Crystal, Symmetry, Case, Theory, Surface energy per unit area [J/m^2]
(110) ordered Ga0.5Al0.5N surface, "I-42d, No. 122", GaAlN2 termination above GaAlN2, r2SCAN, 2.3
(101) La3BO3N2 surface, "Pnma, No. 62", LaN termination above O, r2SCAN, 1.2
(010) PtBi3O7 surface, "C222_1, No. 20", "a half-occupied layer of O termination above 2 Bi, a half-occupied layer of O and 4 O", r2SCAN, 0.9
La3Cu, Cmcm, "(010) surface, ending in La over 2 La", r2SCAN, 0.7
(100) CsCl-type BiTh surface, -, a half-occupied layer of Th termination above Bi, r2SCAN+rVV10, 1.3
(010) monoclinic cerium niobate surface, -, 2 O termination above Ce, r2SCAN+U, 0.7
(110) SnCr3N surface, "P-4m2, No. 115", a half-occupied layer of Cr termination above CrSnN, r2SCAN, 1.3
TiPd6In, P4/mmm, "(101) surface, ending in half a plane of PdIn over 2 Pd", r2SCAN, 1.8
SrMg9Ga3, C2/m, "(010) surface, ending in half a plane of SrMgGa over 2 Mg", r2SCAN, 0.8
BaMg4Sn2, P42/mnm, "(100) surface, ending in Sn over Mg", r2SCAN, 0.7
(100) MoEuO4F surface, "P2_1/c, No. 14", "O termination above a half-occupied layer of O, Mo, O and O", r2SCAN, 0.5
ferroelectric LiNbO3, R3c, "(11-20) surface, ending in half a plane of O over half a plane of O and O", r2SCAN, 1.2